Crystal & Space group & Case & Functional & Lowest optical-branch frequency at the BZ center (negative for an imaginary mode) [cm⁻¹] \\
\hline
RbCrF$_{6}$ & R$\bar{3}$, no. 148 & -3.6% biaxial strain in the (0001) plane & DFT (PBEsol) & 58.52 \\